Simulation summary

## trigonal NiPtTe2 in P-3m1, trigonal, (10-10) face, t_film = 10.8 Å
optB88-vdW results
work function φ: 4.75 eV

## tetragonal TiSrO3 in P4/mbm, tetragonal
DFT-PBEsol results
E_f: -3.28 eV/atom
lab value: TiSrO3 (cubic, Pm-3m): formation enthalpy = -1684 kJ/mol

## double perovskite WMgSr2O6 in I4/m, tetragonal, (100) face, t_film = 8.2 Å
DFT-PBEsol results
EA: 3.62 eV

## hexagonal delafossite ScCuO2, (11-20) face, t_film = 6.4 Å
rigid-ion Morse (force field) results
surface energy: 1.13 J/m^2

## rhombohedral Co9WNbTa in R3m, rhombohedral
DFT-r2SCAN results
remark: doubtful: it includes the strain energy of another functional's geometry
E_f: 0.02 eV/atom

## hexagonal GaInSc4 in P-6m2, hexagonal
MACE-MPA-0 (machine-learned potential) results
min. optical phonon freq. at Γ (imag. as negative): 79.98 cm⁻¹

## YNi2B2C in I4/mmm
DFT-PBEsol results
mean atomic volume: 10.5 Å³ per atom

## rhombohedral Zn4MgSSe4 in R3m, rhombohedral, (11-20) face, t_film = 4.0 Å
BLYP results
IP: 5.55 eV

## wurtzite GaN in P63mc, (10-10) surface, 5.5 Å film
vdW-DF-cx results
theoretical electronic band gap: 2.01 eV
lab value: bulk GaN (hexagonal, P63mc): band gap = 3.4 eV

## HfZrGe2O8 in I-4m2
DFT (LDA) results
highest Γ-point phonon frequency of the simulation cell: 930.6 cm⁻¹
hole conductivity effective mass (directional harmonic mean): 2.286 m0
GH: 91.15 GPa
polycrystalline Young's modulus (Hill): 241.0 GPa
elastic tensor component C11: 398.6 GPa
elastic tensor component C12: 88.38 GPa

## tetragonal Pd2GeSi in P4mm, tetragonal, Ga_Ge center, substituted fraction x = 1/8
DFT-PBEsol results
cell length a: 3.396 angstrom
c-axis length: 5.072 angstrom
average bond length at the dopant site (6 nearest neighbors): 2.570 angstrom
ΔV/V (per-atom volumes): -0.261 %

## orthorhombic PdPtGeSi in Pmn2_1, orthorhombic, (100) face, t_film = 5.4 Å
MACE-MPA-0 (machine-learned potential) results
surface energy: 1.21 J/m^2

## tetragonal GeSi2C2Sn in I-4m2, tetragonal, Bi_Ge center, substituted fraction x = 1/5
PBE+D3 results
remark: doubtful: it includes the strain energy of another functional's geometry
substitutional energy: 2.08 eV

## orthorhombic SiC in Imm2, orthorhombic, Ga_Si center (site 2 of 3), substituted fraction x = 1/15
DFT-PBE results
remark: doubtful
average bond length at the dopant site (3 nearest neighbors): 2.092 angstrom

## WS2, As_S center in a sheet, substituted fraction x = 1/24
DFT-PBEsol results
remark: doubtful
substitutional energy: 2.29 eV

## Na2BiNbO6 in R3, neutral O vacancy (site 1 of 2), 30-atom cell
LAK results
theoretical largest Eg near the Fermi energy: 1.262 eV
theoretical energy gap between occupied and unoccupied states: 1.217 eV

## trigonal Si2CGe in P3m1, trigonal, N_C center, substituted fraction x = 1/9
DFT-PBE results
cell length a: 3.487 angstrom
c-axis length: 5.947 angstrom
average bond length at the dopant site (4 nearest neighbors): 2.080 angstrom
ΔV/V (per-atom volumes): 0.560 %

## Ge2TeSe in R3m
DFT-r2SCAN results
theoretical largest Eg near the Fermi energy: 0.450 eV
theoretical energy gap between occupied and unoccupied states: 0.450 eV

## ZrGa2 in Cmmm
DFT-PBE results
E_f: -0.58 eV/atom

## trigonal Sb3In2 in P-3m1, trigonal, (10-11) face, t_film = 10.7 Å
PET-OMAD-S (machine-learned potential) results
surface energy: 0.40 J/m^2

## trigonal AlIn2Sb3 in P3m1, trigonal
DFT-r2SCAN results
cell length a: 4.547 angstrom
c-axis length: 11.14 angstrom
density: 5.179 g/cm3
average nearest-neighbour interatomic distance: 2.752 angstrom
shortest interatomic contact: 2.671 angstrom

## orthorhombic Sn3HfO8 in C222, orthorhombic, V_Sn^{0} center (site 2 of 2), 36-atom cell, μi = μi(pure element)
DFT-PBEsol results
defect formation energy: 12.33 eV

## Mo6InAs in Pm-3, Si substituting for In, 1 in 4
DFT-PBEsol results
cell length a: 4.958 angstrom
average bond length at the dopant site (12 nearest neighbors): 2.715 angstrom
ΔV/V (per-atom volumes): -1.499 %

## trigonal GeSi5 in P3m1, trigonal, V_Si^{0} center (site 7 of 10), germanium-rich, 36 atoms/cell
DFT-r2SCAN results
remark: doubtful: it includes the strain energy of another functional's geometry
defect formation energy: 4.03 eV